Simulation summary

r2SCAN gives FeAlBr6 in R3, rhombohedral (species: Br) a ΔE for Br(s) release of 0.42 eV per Br atom and a first-stage gravimetric bromine release capacity of 5.7 %.